Calculated properties

formula & space group & method & remark & result \\
\hline
monoclinic GaAuSTe & Cc, monoclinic & r2SCAN meta-GGA & - & hole mass (harmonic mean over directions) 0.550 m_e; shear modulus (Hill average) 14.52 GPa; Young's modulus (Hill average) 36.89 GPa; Poisson's ratio (Hill average) 0.271; longitudinal speed of sound in a polycrystal 2.618 km/s \\
cubic RuBa$_{2}$H$_{6}$ & Fm$\bar{3}$m, cubic & DFT-LDA & - & hole mass (harmonic mean over directions) 4.784 m_e \\
orthorhombic Au$_{4}$Rb$_{4}$Se$_{2}$TeS & Imm2, orthorhombic & r2SCAN meta-GGA & - & hole mass (harmonic mean over directions) 0.790 m_e; highest zone-centre vibration of the computed cell 321.3 cm⁻¹; energy of mixing from Rb2Au2SeTe and Rb2Au2SeS in the Amm2 structure 1.965 meV/atom \\
monoclinic In$_{2}$HgTeSe$_{3}$ & Cm, monoclinic & AM05 & doubtful & hole mass (harmonic mean over directions) 0.180 m_e \\
rhombohedral RhRbS$_{2}$ & R3m, rhombohedral & rev-vdW-DF2 & - & hole mass (harmonic mean over directions) 1.283 m_e \\
monoclinic PbMg$_{2}$GeP$_{2}$As$_{2}$ & C2, monoclinic & MS2 & - & hole mass (harmonic mean over directions) 0.232 m_e \\
monoclinic Cs$_{2}$GeS$_{3}$ & C2/m, monoclinic & optB88-vdW & - & hole mass (harmonic mean over directions) 1.786 m_e \\
Mg2Zn5Se2Te5 & R3m & DFT (PBEsol) & - & hole mass (harmonic mean over directions) 0.257 m_e \\
W2TiS5Te & Cm & MS1 & doubtful: the gap is so narrow that the bands may be inverted & hole mass (harmonic mean over directions) 1.285 m_e \\
orthorhombic MgBa$_{2}$Se$_{3}$ & Immm, orthorhombic & r2SCAN meta-GGA & - & hole mass (harmonic mean over directions) 0.556 m_e; median energy of the optical transitions 5.985 eV \\
rhombohedral BSiAsN$_{4}$ & R3, rhombohedral & DFT (PBEsol) & - & hole mass (harmonic mean over directions) 1.265 m_e; shear modulus (Hill average) 64.65 GPa; Young's modulus (Hill average) 173.8 GPa; elastic constant C11 376.3 GPa; elastic constant C12 106.3 GPa \\
monoclinic V$_{2}$Ca$_{2}$O$_{7}$ & C2/m, monoclinic & r2SCAN+D3(BJ) & doubtful & hole mass (harmonic mean over directions) 3.567 m_e \\
tetragonal MgLiKS$_{2}$ & I$\bar{4}$m2, tetragonal & TM & - & hole mass (harmonic mean over directions) 1.162 m_e \\
monoclinic ZnMg$_{3}$O$_{2}$S$_{2}$ & C2, monoclinic & HISS & doubtful & hole mass (harmonic mean over directions) 3.305 m_e \\
tetragonal B$_{2}$PN & P$\bar{4}$m2, tetragonal & r2SCAN meta-GGA & - & hole mass (harmonic mean over directions) 0.276 m_e \\
tetragonal HgCs$_{2}$S$_{2}$ & I4/mmm, tetragonal & r2SCAN meta-GGA & doubtful & hole mass (harmonic mean over directions) 1.447 m_e \\
tetragonal ZnCd$_{2}$HgTe$_{4}$ & I$\bar{4}$, tetragonal & DFT (PBEsol) & - & hole mass (harmonic mean over directions) 0.088 m_e; shear modulus (Hill average) 16.13 GPa; Young's modulus (Hill average) 43.08 GPa; elastic constant C11 56.92 GPa; elastic constant C12 37.07 GPa \\
CdAl4As4Se & R3m & DFT-LDA & - & hole mass (harmonic mean over directions) 0.255 m_e \\
cubic SrBa$_{3}$Na$_{4}$As$_{4}$ & P$\bar{4}$3m, cubic & DFT (PBEsol) & - & hole mass (harmonic mean over directions) 1.061 m_e; shear modulus (Hill average) 12.38 GPa; Young's modulus (Hill average) 32.49 GPa; highest zone-centre vibration of the computed cell 169.1 cm⁻¹; energy of mixing from NaSrAs and NaBaAs in the F-43m structure 3.753 meV/atom; Poisson's ratio (Hill average) 0.312 \\
Be3CdZn3S7 & R3m & r2SCAN meta-GGA & - & hole mass (harmonic mean over directions) 0.798 m_e \\
tetragonal BiSrBaF & P4/nmm, tetragonal & r2SCAN+D3(BJ) & - & hole mass (harmonic mean over directions) 0.675 m_e \\
tetragonal AlHg$_{2}$CuS$_{4}$ & I$\bar{4}$2m, tetragonal & r2SCAN+SOC & - & hole mass (harmonic mean over directions) 2.802 m_e \\
cubic PdScAs & F$\bar{4}$3m, cubic & DFT (PBEsol) & - & hole mass (harmonic mean over directions) 0.212 m_e; shear modulus (Hill average) 43.64 GPa; Young's modulus (Hill average) 116.8 GPa; elastic constant C11 156.0 GPa; elastic constant C12 102.2 GPa \\
tetragonal AlGa$_{2}$PAs$_{2}$ & I$\bar{4}$m2, tetragonal & r2SCAN+D3(BJ) & - & hole mass (harmonic mean over directions) 0.208 m_e \\